DFT results

rev-vdW-DF2//r2SCAN+rVV10 run on H2O2 adsorbed on hydroxylated m-ZrO2(-111), 4.5 bridging OH nm⁻², coverage 0.75 per nm², reacted: split into O2H (on Zr) and H (on O), 1 O-H bond opened (remark: not checked against measurements; other products may be lower) finished: reactive adsorption energy from the gas (negative if exothermic) = -1.44 eV
RPBE-D3//r2SCAN+rVV10 run on Zr(NMe2)4 adsorbed on Si(100)-(2×1), with one OH and one H on each dimer, and every OH on the same side of the row, coverage 0.85 per nm², reacted: ZrC8H25N4 (with H from the surface, on O) (remark: not checked against measurements; other products may be lower) finished: reactive adsorption energy from the gas (negative if exothermic) = -2.58 eV
RPBE-D3//r2SCAN+rVV10 run on BuPO3H2 adsorbed on hydroxylated monoclinic HfO2(-111), with 2.3 terminal OH and 2.3 bridging OH per nm², coverage 0.76 per nm², reacted: split into C4H10PO3 (on Hf) and H (on O), 1 O-H bond opened (remark: not checked against measurements; other products may be lower) finished: reactive adsorption energy from the gas (negative if exothermic) = -3.00 eV
rev-vdW-DF2//r2SCAN+rVV10 run on dicobalt hexacarbonyl tert-butylacetylene adsorbed on bare bixbyite In2O3(111), coverage 0.56 per nm², reacted: 2 of its C on 1 O, 1 of its Co on 1 O, 2 of its O on 1 In, rearranged, and in the adsorbate 2 Co-C bonds opened and 1 C-C, 1 Co-O and 1 Co-C bonds formed, and in the surface 3 In-O bonds opened (remark: not checked against measurements; electrons probably enter the slab's conduction band, so it's sensitive to the cell and method; other products may be lower) finished: reactive adsorption energy from the gas (negative if exothermic) = -2.76 eV
ωB97M-V//r2SCAN+rVV10 run on Hf(OMe)4 adsorbed on amorphous SiO2 with 2.1 OSiMe3 and 2.1 OH per nm², coverage 0.69 per nm², reacted: HfC4H13O4 (with H from the surface, on O) (remark: not checked against measurements; one small patch, and a learned potential made the glass; counts from the monomer, though the vapour can be largely dimers; the surface is metastable, as it has a lower form; other products may be lower) finished: reactive adsorption energy from the gas (negative if exothermic) = -1.70 eV
ωB97M-V//r2SCAN+rVV10 run on H2S adsorbed on bare bixbyite Y2O3(111), coverage 0.52 per nm², reacted: split into SH (on Y) and H (on O), 1 S-H bond opened (remark: not checked against measurements; other products may be lower) finished: reactive adsorption energy from the gas (negative if exothermic) = -2.86 eV
RPBE-D3//r2SCAN+rVV10 run on SiH2I2 on clean anatase TiO2(101), coverage 0.86 per nm², reacted: split into SiH2I (on O and Ti) and I (on Ti), 1 I-Si bond opened (remark: not checked against measurements; other products may be lower) finished: reactive adsorption energy from the gas (negative if exothermic) = -1.32 eV
HSE06-D3//r2SCAN+rVV10 run on HCl adsorbed on germanium (100)-(2×1) with one OH and one H on every dimer, the OH groups lined up on the same side of the row, coverage 0.78 per nm², reacted: split into Cl (on Ge) and OH2 (with OH from the surface, unbound), 1 Cl-H bond opened (remark: not checked against measurements; other products may be lower) finished: reactive adsorption energy from the gas (negative if exothermic) = -1.28 eV
HSE06-D3//r2SCAN+rVV10 run on adsorption structure of AlCl3 on bare, non-hydroxylated β-Si3N4(0001), coverage 0.67 per nm², reacted: split into Al (on N) and 3 × Cl (on Si), 3 Al-Cl bonds opened (remark: not checked against measurements; counts from the monomer, though the vapour can be largely dimers; the surface is metastable, as it has a lower form; other products may be lower) finished: reactive adsorption energy from the gas (negative if exothermic) = -6.29 eV
HSE06-D3//r2SCAN+rVV10 run on HBr adsorbed on a bare GaAs(110) slab, coverage 0.74 per nm², reacted: split into Br (on Ga) and H (on As), 1 Br-H bond opened (remark: the same calculation in r2SCAN+rVV10 missed its lab check; other products may be lower) finished: reactive adsorption energy from the gas (negative if exothermic) = -1.33 eV
r2SCAN+rVV10 run on In(CH3)3 on bare W(110), coverage 0.88 per nm², reacted: split into InCH3 (on W) and 2 × CH3 (on W), 2 In-C bonds opened (remark: this method missed its lab check) finished: reactive adsorption energy from the gas (negative if exothermic) = -4.67 eV
r2SCAN+rVV10 run on atomic O adsorbed on 4H-SiC(0001), with one H on each top Si atom, coverage 1.02 per nm², reacted: OH (with H from the surface, on Si) (remark: not checked against measurements; other products may be lower) finished: reactive adsorption energy from the gas (negative if exothermic) = -6.29 eV
RPBE-D3//r2SCAN+rVV10 run on atomic N adsorbed on bare α-MoO3(010), coverage 0.77 per nm², reacted: NO (with O from the surface, on Mo) (remark: not checked against measurements; other products may be lower) finished: reactive adsorption energy from the gas (negative if exothermic) = -3.00 eV
rev-vdW-DF2//r2SCAN+rVV10 run on amorphous Al2O3 with 7.2 F per nm², with adsorbed CF2, coverage 0.90 per nm², reacted: split into CF (on Al and O) and F (on Al), 1 C-F bond opened (remark: not checked against measurements; one small patch, and a learned potential made the glass; the surface is metastable, as it has a lower form; other products may be lower) finished: reactive adsorption energy from the gas (negative if exothermic) = -2.99 eV
r2SCAN+rVV10 run on EtSH adsorbed on Mo(110), with half a layer of O in threefold hollows (2×1), coverage 0.89 per nm², reacted: split into C2H5S (on Mo) and H (on Mo), 1 S-H bond opened (remark: not checked against measurements; other products may be lower) finished: reactive adsorption energy from the gas (negative if exothermic) = -2.38 eV
RPBE run on F2 adsorbed on TiN(111), with a full layer of O in the places of the next N, and H on one O in three, coverage 1.08 per nm², reacted: split into 2 × F (on Ti), 1 F-F bond opened (remark: not checked against measurements; an idealized termination) finished: reactive adsorption energy from the gas (negative if exothermic) = -7.45 eV
RPBE run on SiH3Cl adsorbed on bare Cu(111), coverage 1.14 per nm², reacted: split into SiH2Cl (on Cu) and H (on Cu), 1 Si-H bond opened (remark: the same calculation in r2SCAN+rVV10 missed its lab check; other products may be lower) finished: reactive adsorption energy from the gas (negative if exothermic) = -0.13 eV
r2SCAN+rVV10 run on EtSH adsorbed on bare θ-TaN(0001), ending in Ta, coverage 1.12 per nm², reacted: split into C2H5 (on Ta), S (on Ta) and H (on Ta), 1 S-C and 1 S-H bonds opened (remark: this method missed its lab check; the surface is metastable, as it has a lower form; other products may be lower) finished: reactive adsorption energy from the gas (negative if exothermic) = -6.80 eV
r2SCAN+rVV10 run on Si2H6 adsorbed on fluorinated wurtzite ZnO(10-10), with 11.9 F per nm², coverage 0.75 per nm², reacted: split into SiH3 (on F) and SiH3 (on O), 1 Si-Si bond opened (remark: not checked against measurements; electrons probably enter the slab's conduction band, so it's sensitive to the cell and method; the surface is metastable, as it has a lower form; other products may be lower) finished: reactive adsorption energy from the gas (negative if exothermic) = -1.22 eV
r2SCAN+rVV10 run on SiH3(NiPr2) adsorbed on bare Ta(110), coverage 0.81 per nm², reacted: split into SiC6H14N (on Ta) and 3 × H (on Ta), 3 Si-H bonds opened (remark: this method missed its lab check; other products may be lower) finished: reactive adsorption energy from the gas (negative if exothermic) = -5.67 eV
r2SCAN+rVV10 run on NF3 on Cl-terminated Si0.5Ge0.5(100)-(2×1), with one Cl per dimer atom, coverage 0.82 per nm², reacted: split into NF (on Ge and Si), F (on Si) and F (on Ge), 2 F-N bonds opened (remark: not checked against measurements; one random arrangement of the alloy; other products may be lower) finished: reactive adsorption energy from the gas (negative if exothermic) = -5.18 eV
r2SCAN+rVV10 run on GaCl3(ads) on clean Rh(111), coverage 1.01 per nm², reacted: split into GaCl (on Rh) and 2 × Cl (on Rh), 2 Ga-Cl bonds opened (remark: this method missed its lab check; counts from the monomer, though the vapour can be largely dimers; other products may be lower) finished: reactive adsorption energy from the gas (negative if exothermic) = -3.75 eV
rev-vdW-DF2 run on F* on Co(0001) with 1 ML H* in fcc hollows, coverage 1.19 per nm², reacted: HF (with H from the surface, unbound) (remark: not checked against measurements; other products may be lower) finished: reactive adsorption energy from the gas (negative if exothermic) = -3.65 eV
r2SCAN+rVV10 run on trisilylamine adsorbed on bare Ru(0001), coverage 0.99 per nm², reacted: split into Si3NH6 (on Ru) and 3 × H (on Ru), 3 Si-H bonds opened (remark: this method missed its lab check) finished: reactive adsorption energy from the gas (negative if exothermic) = -8.07 eV